Relaxed structures from a DFT study of Li on Al's site in ScAl7N8 (Cm)

They can include metastable forms and reference structures, such as a clean host or a free molecule. Learned potentials proposed many of the starting structures, and made any amorphous part.

A periodic cell (Al27LiN32Sc4, charge +3, net moment 1 μB), relaxed in HSE06 with forces of up to 0.52 eV/Å left:
64
Lattice="-5.0116 6.3218 5.4805 5.0116 6.3218 -5.4805 -5.0257 6.3218 -5.484" pbc="T T T"
Al -0.005 11.039 -8.069
Al -2.516 9.441 -7.324
N -0.627 9.461 -7.319
Al 2.506 9.459 -7.317
Al -2.437 12.643 -7.27
N -0.562 12.642 -7.272
N 1.974 9.402 -5.474
N -3.064 9.482 -5.489
N -2.978 12.643 -5.471
N -3.064 15.804 -5.489
Sc -0.107 9.278 -5.41
Sc -5.058 12.643 -5.281
N -0.572 11.044 -4.589
Al -2.47 11.059 -4.56
Al -2.471 14.227 -4.56
Al -3.262 7.876 -4.54
Al 2.664 7.923 -4.531
N -5.382 8.015 -4.458
N -5.694 10.91 -4.509
N -5.694 14.375 -4.509
N -5.382 17.27 -4.459
N -0.343 5.739 -4.358
N -0.337 6.908 -4.354
Al -5.038 11.044 -2.762
N -3.109 11.043 -2.768
Al 0.049 11.055 -2.816
Al -5.038 14.241 -2.762
N -3.109 14.242 -2.768
N -3.096 4.742 -2.681
N 1.96 4.754 -2.736
N -3.096 7.9 -2.681
N 1.96 7.888 -2.736
Al -5.016 7.924 -2.588
Al 0.123 4.797 -2.426
Al 0.123 7.843 -2.426
N -0.595 12.643 -2.15
N -5.613 12.642 -2.011
Al -2.44 12.642 -1.988
N -0.565 3.171 -1.869
N -0.564 9.47 -1.869
Al -2.526 6.321 -1.785
N -0.616 6.32 -1.752
Al -7.527 9.523 -1.843
N -5.638 9.502 -1.839
Al -2.504 9.504 -1.838
Al -7.482 12.643 -1.844
Li -4.439 12.646 -0.553
Sc -0.305 12.643 -0.158
Al -0.017 3.217 -0.015
Al -5.002 6.321 0.039
N -3.077 6.321 0.036
Al -0.017 9.424 -0.015
N -3.037 9.562 0.005
N -8.152 12.643 -0.041
N -2.548 12.643 -0.042
Sc -5.118 9.687 0.07
Al -2.543 4.702 0.934
N -5.584 7.921 0.891
Al -2.544 7.94 0.933
Al -2.348 11.04 0.949
Al -8.273 11.088 0.941
N -3.094 4.729 2.744
Al -4.963 7.909 2.665
N -3.094 7.912 2.744

A periodic cell (Al27LiN32Sc4, charge +2, net moment 2 μB), relaxed in HSE06 with forces of up to 0.18 eV/Å left:
64
Lattice="-5.0116 6.3218 5.4805 5.0116 6.3218 -5.4805 -5.0257 6.3218 -5.484" pbc="T T T"
Al 0.012 11.034 -8.09
Al -2.499 9.455 -7.329
N -0.607 9.456 -7.319
Al -2.419 12.645 -7.275
N -0.541 12.644 -7.285
N 1.991 9.405 -5.477
N -3.035 9.476 -5.487
N -2.939 12.644 -5.467
N -3.035 15.813 -5.487
Sc -0.102 9.216 -5.396
Sc -5.02 12.644 -5.302
N -0.545 11.031 -4.596
Al -2.439 11.057 -4.562
Al -2.439 14.232 -4.562
Al -3.132 7.86 -4.548
Al 2.666 7.916 -4.532
N -5.395 8.027 -4.465
N -5.667 10.915 -4.514
N -5.667 14.374 -4.514
N -5.393 17.262 -4.465
N -0.461 5.699 -4.352
N -0.462 6.954 -4.353
Al -5.013 11.049 -2.765
N -3.083 11.04 -2.773
Al 0.064 11.052 -2.818
Al -5.013 14.24 -2.765
N -3.083 14.249 -2.773
N -3.086 4.745 -2.684
N 1.981 4.758 -2.731
N -3.085 7.9 -2.684
N 1.981 7.887 -2.731
Al -4.999 7.933 -2.61
Al 0.11 4.836 -2.539
Al 0.11 7.81 -2.54
N -0.586 12.645 -2.145
N -5.583 12.644 -2.013
Al -2.441 12.644 -1.974
N -0.542 3.192 -1.888
N -0.543 9.454 -1.888
Al -7.457 12.644 -1.855
Al -2.484 3.146 -1.837
Al -2.505 6.323 -1.787
Al -7.511 9.512 -1.848
N -5.618 9.511 -1.838
Al -2.484 9.499 -1.837
N -0.6 6.323 -1.743
Li -4.473 12.646 -0.448
N -8.155 12.644 -0.069
Sc -0.276 12.645 -0.139
Al 0.015 3.215 -0.024
Al -4.984 6.323 0.027
N -3.058 6.323 0.035
Al 0.015 9.429 -0.025
N -3.02 9.562 0.004
N -2.548 12.644 -0.046
Sc -5.114 9.751 0.084
Al -2.521 4.701 0.927
N -5.556 7.936 0.884
Al -2.521 7.944 0.927
Al -8.149 11.107 0.933
Al -2.345 11.051 0.949
N -3.073 4.728 2.739
Al -4.948 7.915 2.662
N -3.073 7.917 2.739

A periodic cell (Al27LiN32Sc4, charge +2), relaxed in HSE06 with forces of up to 0.11 eV/Å left:
64
Lattice="-5.0116 6.3218 5.4805 5.0116 6.3218 -5.4805 -5.0257 6.3218 -5.484" pbc="T T T"
Al 0.005 11.035 -8.07
Al -2.506 9.454 -7.326
N -0.611 9.453 -7.318
Al -2.422 12.645 -7.272
N -0.543 12.645 -7.276
N 2.001 9.403 -5.478
N -3.053 9.482 -5.492
N -2.934 12.645 -5.464
N -3.054 15.807 -5.492
Sc -0.083 9.203 -5.408
Sc -5.017 12.645 -5.287
N -0.548 11.016 -4.599
Al -2.44 11.051 -4.563
Al -2.44 14.238 -4.563
Al -3.239 7.876 -4.546
Al 2.676 7.916 -4.53
N -5.363 8.023 -4.467
N -5.678 10.914 -4.517
N -5.678 14.375 -4.517
N -5.363 17.266 -4.467
N -0.257 5.697 -4.327
N -0.257 6.948 -4.327
Al -5.022 11.046 -2.771
N -3.091 11.04 -2.773
Al 0.058 11.046 -2.825
Al -5.022 14.243 -2.771
N -3.091 14.249 -2.773
N -3.089 4.744 -2.685
N 1.985 4.759 -2.731
N -3.089 7.901 -2.685
N 1.985 7.887 -2.731
Al -5.007 7.933 -2.589
Al 0.095 4.849 -2.531
Al 0.095 7.796 -2.531
N -0.588 12.644 -2.159
N -5.598 12.645 -2.044
Al -2.444 12.645 -1.981
N -0.547 3.19 -1.889
N -0.548 9.456 -1.889
Al -7.462 12.645 -1.853
Al -2.484 3.146 -1.841
Al -2.511 6.323 -1.782
Al -7.518 9.513 -1.846
N -5.623 9.515 -1.838
Al -2.484 9.5 -1.841
N -0.615 6.323 -1.713
Li -4.508 12.644 -0.475
Sc -0.288 12.645 -0.161
N -8.138 12.645 -0.051
N -2.519 12.645 -0.052
Al -0.003 3.23 -0.039
Al -4.998 6.323 0.041
N -3.075 6.323 0.037
Al -0.004 9.416 -0.039
N -3.011 9.565 0.002
Sc -5.095 9.764 0.073
Al -2.528 4.705 0.928
Al -2.528 7.941 0.928
N -5.559 7.951 0.881
Al -8.251 11.092 0.934
Al -2.336 11.052 0.95
N -3.082 4.727 2.741
Al -4.954 7.921 2.655
N -3.082 7.918 2.741

A periodic cell (Al27LiN32Sc4, charge +1, net moment 1 μB), relaxed in HSE06 with forces of up to 0.43 eV/Å left:
64
Lattice="-5.0116 6.3218 5.4805 5.0116 6.3218 -5.4805 -5.0257 6.3218 -5.484" pbc="T T T"
Al 0.035 11.043 -8.172
Al -2.495 9.467 -7.342
N -0.595 9.475 -7.343
Al -2.417 12.645 -7.296
N -0.522 12.645 -7.307
N -2.967 9.433 -5.466
N 1.966 9.426 -5.492
Al -4.965 9.473 -5.475
N -2.915 12.645 -5.471
Al -4.964 15.816 -5.475
N -2.967 15.856 -5.466
Sc -0.102 9.263 -5.419
Sc -4.995 12.645 -5.297
Al -2.698 7.769 -4.561
Al -2.427 11.056 -4.554
N -0.539 11.053 -4.581
Al -2.427 14.233 -4.554
Al 2.608 7.912 -4.541
N -5.537 8.021 -4.469
N -5.634 10.9 -4.525
N -5.634 14.389 -4.525
N -5.537 17.268 -4.469
N -0.753 5.613 -4.287
N -0.753 7.032 -4.287
Al -5.004 11.041 -2.768
N -3.079 11.039 -2.771
Al 0.058 11.061 -2.796
Al -5.004 14.248 -2.768
N -3.079 14.25 -2.771
N -3.063 4.753 -2.708
N 1.947 4.761 -2.727
Al -4.976 7.925 -2.691
N -3.063 7.893 -2.708
N 1.947 7.884 -2.727
Al 0.065 4.857 -2.579
Al 0.064 7.788 -2.58
N -0.602 12.645 -2.098
N -5.586 12.645 -2.027
N -0.526 3.186 -1.872
Al -7.507 9.501 -1.862
N -5.607 9.492 -1.863
N -0.527 9.46 -1.872
Al -7.464 12.645 -1.882
Al -2.472 12.645 -1.927
Al -2.468 3.15 -1.835
Al -2.497 6.323 -1.772
Al -2.468 9.495 -1.835
N -0.601 6.323 -1.704
Li -4.641 12.645 -0.342
N -8.178 12.645 -0.111
Sc -0.238 12.644 -0.081
Al -4.98 6.323 0.013
N -3.051 6.323 0.041
N -3.045 9.541 -0.012
N -2.687 12.645 -0.035
Sc -5.114 9.704 0.062
Al -2.498 4.692 0.918
N -5.551 7.915 0.899
Al -2.498 7.953 0.918
Al -2.403 11.056 0.939
Al -7.71 11.198 0.919
N -3.069 4.725 2.726
Al -4.953 7.906 2.684
N -3.069 7.92 2.726

A periodic cell (Al27LiN32Sc4), relaxed in HSE06:
64
Lattice="-5.0116 6.3218 5.4805 5.0116 6.3218 -5.4805 -5.0257 6.3218 -5.484" pbc="T T T"
Al 0.025 11.037 -8.166
Al -2.5 9.47 -7.334
N -0.602 9.462 -7.344
Al -2.433 12.644 -7.294
N -0.535 12.645 -7.298
N -2.966 9.421 -5.455
N 1.97 9.423 -5.487
Al -4.957 9.46 -5.473
N -2.917 12.645 -5.462
Al -4.958 15.829 -5.474
N -2.966 15.869 -5.455
Sc -0.095 9.213 -5.42
Sc -5 12.645 -5.326
Al -2.422 11.047 -4.553
N -0.538 11.039 -4.579
Al -2.422 14.242 -4.553
Al -2.604 7.746 -4.527
Al 2.596 7.902 -4.535
N -5.554 8.021 -4.46
N -5.631 10.901 -4.537
N -5.632 14.389 -4.537
N -5.554 17.268 -4.46
N -0.695 5.484 -4.369
N -0.695 7.161 -4.369
Al -5.007 11.044 -2.777
N -3.079 11.039 -2.769
Al 0.051 11.058 -2.796
Al -5.007 14.245 -2.777
N -3.079 14.249 -2.768
N -3.085 4.747 -2.69
N 1.933 4.761 -2.718
Al -4.986 7.931 -2.685
N -3.084 7.898 -2.691
N 1.934 7.884 -2.718
Al 0.027 4.865 -2.642
Al 0.027 7.78 -2.642
N -5.59 12.644 -2.059
N -0.597 12.644 -2.084
N -0.529 3.184 -1.868
Al -7.513 9.497 -1.853
N -5.614 9.505 -1.863
N -0.53 9.461 -1.869
Al -7.46 12.645 -1.872
Al -2.472 12.644 -1.914
Al -2.469 3.151 -1.827
Al -2.51 6.323 -1.775
Al -2.47 9.495 -1.827
N -0.618 6.323 -1.727
Li -4.684 12.644 -0.296
N -8.162 12.644 -0.095
Sc -0.221 12.644 -0.06
Al -4.987 6.323 0.024
N -3.05 6.323 0.049
N -3.042 9.545 -0.006
N -2.678 12.645 -0.036
Sc -5.107 9.754 0.061
Al -2.498 4.686 0.92
N -5.549 7.928 0.902
Al -2.498 7.96 0.92
Al -2.415 11.066 0.945
Al -7.616 11.221 0.954
N -3.074 4.725 2.729
Al -4.961 7.909 2.685
N -3.074 7.921 2.729

A periodic cell (Al27LiN32Sc4, charge -2), relaxed in HSE06 with forces of up to 0.14 eV/Å left:
64
Lattice="-5.0116 6.3218 5.4805 5.0116 6.3218 -5.4805 -5.0257 6.3218 -5.484" pbc="T T T"
Al 0.02 11.031 -8.199
N -0.646 9.469 -7.418
Al -2.525 9.478 -7.327
Al -2.455 12.642 -7.311
N -0.539 12.643 -7.304
Al -2.523 15.807 -7.327
Li 0.009 6.313 -5.461
N 2.26 6.32 -5.471
Sc -0.018 9.421 -5.473
Al -4.985 9.473 -5.454
N -3.05 9.487 -5.476
N 2.063 9.469 -5.477
Sc -5.027 12.642 -5.461
N -2.956 12.644 -5.48
Al -4.986 15.811 -5.454
N -3.05 15.798 -5.477
Al -2.473 7.871 -4.536
Al 2.566 7.899 -4.538
N -5.575 8.013 -4.468
N -5.608 10.957 -4.525
Al -2.461 11.065 -4.543
N -0.58 11.142 -4.522
Al -2.461 14.222 -4.542
N -5.608 14.327 -4.525
N -5.576 17.271 -4.468
N -0.65 7.913 -4.416
Al 0.028 11.075 -2.756
N -3.094 4.729 -2.697
Al 0.01 4.753 -2.739
N 1.935 4.755 -2.717
Al -4.99 7.931 -2.718
N -3.093 7.912 -2.695
Al 0.011 7.886 -2.737
N 1.936 7.886 -2.717
N -3.08 11.041 -2.737
Al -5.011 11.064 -2.747
Al -5.012 14.22 -2.746
N -3.081 14.241 -2.736
N -5.59 12.641 -1.991
N -0.608 12.644 -1.995
N -0.62 6.32 -1.899
N -5.655 9.493 -1.937
N -0.524 3.138 -1.801
Al -2.437 3.155 -1.822
Al -2.506 6.32 -1.833
Al -2.435 9.486 -1.82
N -0.522 9.503 -1.802
Al -7.442 12.642 -1.824
Al -2.506 12.641 -1.838
Al -4.989 6.319 0.023
N -3.034 6.32 0.024
Sc -5.031 9.543 0.009
N -2.949 9.491 0.005
N -8.038 12.642 -0.008
Sc -0.122 12.642 -0.012
Al -2.462 4.713 0.941
Al -2.462 7.926 0.943
Al -7.483 11.09 0.945
Al -2.447 11.062 0.943
N -5.592 7.82 0.957
N -5.659 11.055 1.061
N -3.086 4.741 2.743
Al -4.984 7.89 2.723
N -3.086 7.899 2.744

A periodic cell (Al27LiN32Sc4, charge -1, net moment 1 μB), relaxed in HSE06 with forces of up to 0.15 eV/Å left:
64
Lattice="-5.0116 6.3218 5.4805 5.0116 6.3218 -5.4805 -5.0257 6.3218 -5.484" pbc="T T T"
Al 0.02 11.038 -8.192
N -0.629 9.472 -7.399
Al -2.516 9.475 -7.327
Al -2.449 12.64 -7.3
N -0.54 12.641 -7.299
Sc -0.032 9.371 -5.471
Al -4.977 9.47 -5.459
N -3.025 9.469 -5.467
N 2.037 9.458 -5.479
N -2.954 12.64 -5.473
Al -4.975 15.812 -5.458
N -3.023 15.813 -5.467
Sc -5.027 12.641 -5.425
Al -2.539 7.837 -4.53
Al 2.578 7.898 -4.537
N -5.568 8.016 -4.468
N -5.616 10.939 -4.527
Al -2.452 11.064 -4.543
N -0.567 11.105 -4.539
Al -2.453 14.218 -4.544
N -5.616 14.343 -4.528
N -5.569 17.267 -4.469
N -0.668 7.763 -4.398
Al -5.011 11.058 -2.755
Al 0.032 11.073 -2.765
Al -5.011 14.225 -2.755
N -3.095 4.734 -2.694
Al 0.025 4.776 -2.689
N 1.938 4.754 -2.717
Al -4.992 7.923 -2.71
N -3.096 7.904 -2.694
Al 0.026 7.862 -2.684
N 1.938 7.884 -2.717
N -3.083 11.034 -2.745
N -3.083 14.249 -2.746
N -5.589 12.642 -2.005
N -0.61 12.64 -2.012
N -0.62 6.319 -1.859
N -5.641 9.489 -1.918
Al -2.504 12.642 -1.867
N -0.525 3.146 -1.818
Al -2.448 3.154 -1.823
Al -2.511 6.319 -1.814
Al -7.527 9.486 -1.847
Al -2.448 9.484 -1.823
N -0.525 9.493 -1.818
Al -7.447 12.642 -1.842
Li -4.887 12.637 -0.098
Al -4.991 6.319 0.026
N -3.042 6.32 0.031
N -2.975 9.503 0.001
Sc -5.044 9.59 0.011
N -8.07 12.641 -0.033
N -2.733 12.641 -0.007
Sc -0.151 12.641 -0.022
Al -2.474 4.709 0.94
N -5.579 7.855 0.942
Al -2.474 7.93 0.94
Al -2.434 11.062 0.944
Al -7.545 11.124 0.951
N -5.675 11.199 1.078
N -3.085 4.733 2.745
Al -4.98 7.887 2.716
N -3.086 7.907 2.744

A periodic cell (Al27LiN32Sc4, charge +4), relaxed in DD-RSH-CAM with forces of up to 0.22 eV/Å left:
64
Lattice="-5.0116 6.3218 5.4805 5.0116 6.3218 -5.4805 -5.0257 6.3218 -5.484" pbc="T T T"
Al 0.013 11.009 -8.031
Al -2.477 9.403 -7.295
N -0.61 9.423 -7.322
Al 2.545 9.415 -7.27
Al -2.425 12.636 -7.254
N -0.549 12.615 -7.259
N -3.079 9.523 -5.488
N -2.988 12.63 -5.465
N -3.015 15.754 -5.473
N 2.473 6.286 -5.448
Sc -0.074 9.324 -5.395
N 2.015 9.383 -5.437
Al -5.012 9.499 -5.44
Sc -5.07 12.635 -5.355
N -2.599 6.279 -5.257
N -1.31 6.357 -4.819
Al 2.666 7.925 -4.475
N -5.653 10.916 -4.497
Al -2.451 11.078 -4.547
N -0.556 11.068 -4.547
Al -2.44 14.176 -4.536
N -5.659 14.347 -4.495
N -5.258 17.253 -4.467
N -0.962 7.496 -4.429
N -5.37 7.991 -4.428
Al -2.96 8.032 -4.42
Al -4.972 11.01 -2.755
Al 0.057 11.03 -2.775
Al -4.975 14.216 -2.755
N 1.992 4.709 -2.724
N 1.957 7.857 -2.726
N -3.058 11.006 -2.744
N -3.06 14.21 -2.741
N -3.09 4.683 -2.617
Al 0.085 7.791 -2.609
Al -4.988 7.893 -2.586
N -3.1 7.889 -2.594
Al 0.199 4.697 -2.326
N -0.563 12.608 -2.053
Al -7.345 12.593 -1.985
N -5.512 12.609 -1.978
N -0.594 6.246 -1.891
N -0.531 9.411 -1.869
Al -2.446 12.605 -1.947
N -0.534 3.104 -1.822
Al -2.509 6.277 -1.776
Al -7.508 9.471 -1.833
N -5.622 9.474 -1.84
Al -2.462 9.48 -1.787
Li -4.503 12.677 -0.321
Sc -0.393 12.649 -0.076
Al -4.96 6.3 0.049
Al 0.027 9.37 -0.041
N -3.009 9.535 0.048
N -3.021 6.294 0.055
Sc -5.11 9.607 0.065
N -5.551 7.868 0.93
Al -2.499 4.675 0.95
Al -2.506 7.914 0.953
Al -8.26 10.933 1.04
Al -2.345 10.989 0.989
Al -4.942 7.853 2.705
N -3.07 4.708 2.779
N -3.06 7.855 2.789

A periodic cell (Al27LiN32Sc4, charge +3, net moment 1 μB), relaxed in DD-RSH-CAM with forces of up to 0.33 eV/Å left:
64
Lattice="-5.0116 6.3218 5.4805 5.0116 6.3218 -5.4805 -5.0257 6.3218 -5.484" pbc="T T T"
Al -0.008 11.037 -8.067
Al -2.517 9.444 -7.322
N -0.63 9.459 -7.32
Al 2.506 9.465 -7.319
Al -2.436 12.643 -7.263
N -0.566 12.643 -7.275
N 1.982 9.402 -5.471
N -3.071 9.482 -5.488
N -2.984 12.643 -5.468
N -3.071 15.803 -5.488
Sc -0.103 9.274 -5.406
Sc -5.061 12.643 -5.285
N -0.574 11.045 -4.585
Al -2.471 11.059 -4.561
Al -2.47 14.227 -4.561
Al -3.268 7.876 -4.546
Al 2.667 7.922 -4.527
N -5.381 8.019 -4.454
N -5.693 10.91 -4.509
N -5.692 14.376 -4.509
N -5.381 17.267 -4.453
N -0.328 5.749 -4.366
N -0.323 6.899 -4.364
Al -5.038 11.043 -2.765
N -3.106 11.042 -2.767
Al 0.047 11.056 -2.814
Al -5.038 14.243 -2.765
N -3.106 14.243 -2.767
N -3.103 4.741 -2.688
N 1.958 4.756 -2.734
N -3.103 7.9 -2.687
N 1.959 7.885 -2.733
Al -5.019 7.927 -2.587
Al 0.125 4.8 -2.426
Al 0.125 7.841 -2.427
N -0.594 12.642 -2.142
N -5.616 12.643 -2.025
Al -2.435 12.642 -1.993
N -0.566 3.176 -1.867
N -0.567 9.464 -1.867
Al -2.537 6.32 -1.787
N -0.622 6.321 -1.757
Al -7.529 9.519 -1.841
N -5.642 9.504 -1.84
Al -2.506 9.499 -1.838
Al -7.482 12.642 -1.85
Li -4.435 12.645 -0.569
Sc -0.294 12.642 -0.148
Al -0.022 3.216 -0.01
Al -5.004 6.321 0.037
N -3.077 6.321 0.039
Al -0.022 9.426 -0.01
N -3.031 9.561 0.01
N -8.144 12.643 -0.041
N -2.542 12.643 -0.042
Sc -5.115 9.691 0.073
Al -2.538 4.704 0.938
N -5.585 7.919 0.894
Al -2.538 7.938 0.938
Al -8.28 11.087 0.934
Al -2.345 11.041 0.953
N -3.097 4.725 2.745
Al -4.964 7.907 2.666
N -3.096 7.917 2.745

A periodic cell (Al27LiN32Sc4, charge +2, net moment 2 μB), relaxed in DD-RSH-CAM with forces of up to 0.16 eV/Å left:
64
Lattice="-5.0116 6.3218 5.4805 5.0116 6.3218 -5.4805 -5.0257 6.3218 -5.484" pbc="T T T"
Al 0.008 11.032 -8.092
Al -2.501 9.454 -7.328
N -0.611 9.454 -7.321
Al -2.417 12.645 -7.272
N -0.543 12.644 -7.284
N 1.996 9.406 -5.476
N -3.039 9.476 -5.486
N -2.94 12.644 -5.466
N -3.04 15.813 -5.486
Sc -0.096 9.224 -5.398
Sc -5.02 12.644 -5.303
N -0.547 11.034 -4.594
Al -2.439 11.058 -4.561
Al -2.44 14.231 -4.561
Al -3.142 7.861 -4.548
Al 2.666 7.915 -4.53
N -5.395 8.029 -4.464
N -5.665 10.915 -4.514
N -5.665 14.374 -4.514
N -5.393 17.26 -4.464
N -0.441 5.704 -4.347
N -0.442 6.953 -4.348
Al -5.015 11.048 -2.767
N -3.083 11.04 -2.772
Al 0.063 11.055 -2.819
Al -5.015 14.241 -2.766
N -3.083 14.248 -2.772
N -3.093 4.745 -2.686
N 1.983 4.758 -2.728
N -3.093 7.9 -2.686
N 1.983 7.887 -2.728
Al -5.003 7.934 -2.612
Al 0.114 4.841 -2.539
Al 0.113 7.806 -2.54
N -0.586 12.645 -2.144
N -5.587 12.644 -2.024
Al -2.436 12.644 -1.976
N -0.542 3.195 -1.89
N -0.542 9.45 -1.889
Al -7.458 12.644 -1.856
Al -2.481 3.148 -1.84
Al -2.509 6.323 -1.789
Al -7.513 9.512 -1.847
N -5.622 9.512 -1.84
Al -2.482 9.497 -1.84
N -0.603 6.323 -1.744
Li -4.471 12.646 -0.455
N -8.158 12.644 -0.066
Sc -0.278 12.645 -0.137
Al 0.01 3.216 -0.021
Al -4.984 6.322 0.028
N -3.058 6.323 0.035
Al 0.009 9.428 -0.022
N -3.015 9.561 0.004
N -2.54 12.644 -0.047
Sc -5.107 9.743 0.081
Al -2.515 4.702 0.929
N -5.559 7.933 0.886
Al -2.515 7.943 0.929
Al -8.159 11.105 0.933
Al -2.345 11.052 0.95
N -3.076 4.726 2.738
Al -4.949 7.913 2.661
N -3.076 7.918 2.738

A periodic cell (Al27LiN32Sc4, charge +2), relaxed in DD-RSH-CAM with forces of up to 0.11 eV/Å left:
64
Lattice="-5.0116 6.3218 5.4805 5.0116 6.3218 -5.4805 -5.0257 6.3218 -5.484" pbc="T T T"
Al 0.001 11.033 -8.071
Al -2.508 9.453 -7.325
N -0.615 9.451 -7.321
Al -2.418 12.645 -7.27
N -0.542 12.645 -7.276
N 2.007 9.403 -5.477
N -3.057 9.482 -5.49
N -2.935 12.645 -5.463
N -3.057 15.807 -5.49
Sc -0.075 9.213 -5.413
Sc -5.018 12.645 -5.293
N -0.55 11.019 -4.596
Al -2.44 11.052 -4.562
Al -2.441 14.237 -4.562
Al -3.251 7.877 -4.546
Al 2.676 7.915 -4.528
N -5.363 8.025 -4.467
N -5.677 10.916 -4.517
N -5.677 14.373 -4.517
N -5.363 17.264 -4.467
N -0.239 5.702 -4.323
N -0.239 6.943 -4.323
Al -5.024 11.046 -2.773
N -3.092 11.041 -2.772
Al 0.057 11.049 -2.825
Al -5.024 14.243 -2.773
N -3.092 14.248 -2.772
N -3.096 4.743 -2.685
N 1.989 4.758 -2.726
N -3.096 7.902 -2.685
N 1.988 7.887 -2.727
Al -5.011 7.935 -2.59
Al 0.1 4.853 -2.532
Al 0.1 7.792 -2.532
N -0.589 12.644 -2.158
N -5.601 12.645 -2.048
Al -2.441 12.645 -1.981
N -0.547 3.193 -1.89
N -0.548 9.452 -1.89
Al -7.465 12.645 -1.853
Al -2.483 3.147 -1.843
Al -2.514 6.323 -1.787
Al -7.52 9.514 -1.844
N -5.627 9.516 -1.841
Al -2.483 9.499 -1.843
N -0.617 6.323 -1.718
Li -4.508 12.644 -0.475
Sc -0.291 12.645 -0.159
N -2.513 12.645 -0.051
Al -0.007 3.231 -0.037
Al -4.996 6.323 0.041
N -3.074 6.323 0.036
Al -0.007 9.414 -0.037
N -3.004 9.564 0.003
N -8.145 12.645 -0.049
Sc -5.087 9.755 0.068
Al -2.524 4.706 0.93
N -5.562 7.948 0.884
Al -2.524 7.94 0.93
Al -8.263 11.091 0.935
Al -2.336 11.052 0.952
N -3.084 4.726 2.74
Al -4.955 7.918 2.655
N -3.084 7.919 2.74

A periodic cell (Al27LiN32Sc4, charge +1, net moment 1 μB), relaxed in DD-RSH-CAM with forces of up to 0.52 eV/Å left:
64
Lattice="-5.0116 6.3218 5.4805 5.0116 6.3218 -5.4805 -5.0257 6.3218 -5.484" pbc="T T T"
Al 0.033 11.042 -8.175
N -0.599 9.475 -7.35
Al -2.497 9.465 -7.343
Al -2.414 12.645 -7.294
N -0.522 12.644 -7.307
N -2.966 9.433 -5.465
N 1.971 9.428 -5.493
Al -4.968 9.473 -5.47
N -2.915 12.644 -5.471
Al -4.968 15.816 -5.47
N -2.966 15.856 -5.465
Sc -0.097 9.277 -5.427
Sc -4.995 12.645 -5.3
Al -2.698 7.768 -4.56
Al -2.426 11.058 -4.551
N -0.542 11.057 -4.577
Al -2.426 14.231 -4.551
Al 2.609 7.912 -4.542
N -5.54 8.021 -4.469
N -5.633 10.902 -4.525
N -5.633 14.388 -4.525
N -5.54 17.268 -4.469
N -0.754 5.615 -4.281
N -0.754 7.031 -4.281
Al -5.006 11.041 -2.77
N -3.079 11.039 -2.769
Al 0.058 11.063 -2.796
Al -5.006 14.248 -2.771
N -3.079 14.25 -2.769
N -3.067 4.753 -2.708
N 1.947 4.761 -2.726
Al -4.979 7.925 -2.694
N -3.068 7.892 -2.709
N 1.947 7.884 -2.726
Al 0.066 4.861 -2.577
Al 0.066 7.785 -2.578
N -0.602 12.644 -2.096
N -5.588 12.645 -2.034
N -0.525 3.187 -1.872
Al -7.508 9.502 -1.863
N -5.611 9.493 -1.87
N -0.525 9.459 -1.872
Al -7.464 12.645 -1.881
Al -2.469 12.645 -1.926
Al -2.465 3.151 -1.837
Al -2.496 6.323 -1.774
Al -2.466 9.494 -1.837
N -0.601 6.323 -1.705
Li -4.642 12.645 -0.342
N -8.178 12.645 -0.107
Sc -0.239 12.644 -0.081
Al -4.979 6.323 0.015
N -3.05 6.323 0.039
N -3.041 9.54 -0.012
N -2.682 12.645 -0.035
Sc -5.109 9.69 0.053
Al -2.494 4.693 0.92
N -5.553 7.91 0.903
Al -2.494 7.952 0.92
Al -2.403 11.055 0.939
Al -7.71 11.2 0.921
N -3.071 4.726 2.725
Al -4.954 7.904 2.684
N -3.071 7.919 2.725

A periodic cell (Al27LiN32Sc4), relaxed in DD-RSH-CAM with forces of up to 0.18 eV/Å left:
64
Lattice="-5.0116 6.3218 5.4805 5.0116 6.3218 -5.4805 -5.0257 6.3218 -5.484" pbc="T T T"
Al 0.024 11.036 -8.167
N -0.605 9.461 -7.351
Al -2.502 9.47 -7.336
Al -2.431 12.644 -7.293
N -0.536 12.645 -7.298
N -2.964 9.42 -5.454
N 1.976 9.422 -5.486
Al -4.959 9.462 -5.468
N -2.917 12.645 -5.461
Al -4.96 15.827 -5.469
N -2.964 15.869 -5.454
Sc -0.09 9.226 -5.429
Sc -5 12.645 -5.331
Al -2.421 11.048 -4.551
N -0.54 11.043 -4.574
Al -2.422 14.241 -4.551
Al -2.605 7.743 -4.526
Al 2.6 7.901 -4.535
N -5.554 8.021 -4.46
N -5.631 10.903 -4.538
N -5.631 14.386 -4.538
N -5.554 17.268 -4.46
N -0.696 5.482 -4.367
N -0.697 7.163 -4.366
Al -5.008 11.044 -2.78
N -3.081 11.041 -2.767
Al 0.05 11.061 -2.794
Al -5.008 14.244 -2.781
N -3.08 14.248 -2.767
N -3.087 4.747 -2.691
N 1.932 4.762 -2.718
Al -4.987 7.932 -2.686
N -3.087 7.898 -2.691
N 1.932 7.883 -2.718
Al 0.027 4.87 -2.639
Al 0.027 7.776 -2.639
N -5.591 12.644 -2.063
N -0.597 12.644 -2.081
N -0.529 3.185 -1.868
Al -7.514 9.498 -1.855
N -5.618 9.507 -1.87
N -0.53 9.461 -1.869
Al -7.459 12.645 -1.873
Al -2.47 12.644 -1.912
Al -2.469 3.151 -1.828
Al -2.512 6.323 -1.776
Al -2.47 9.495 -1.828
N -0.622 6.323 -1.729
Li -4.687 12.644 -0.292
N -8.16 12.644 -0.094
Sc -0.219 12.644 -0.058
Al -4.987 6.323 0.024
N -3.049 6.323 0.048
N -3.036 9.546 -0.005
N -2.674 12.645 -0.035
Sc -5.102 9.741 0.052
Al -2.496 4.686 0.921
N -5.552 7.924 0.907
Al -2.496 7.96 0.921
Al -2.411 11.066 0.946
Al -7.617 11.224 0.955
N -3.076 4.725 2.729
Al -4.961 7.907 2.687
N -3.076 7.921 2.729
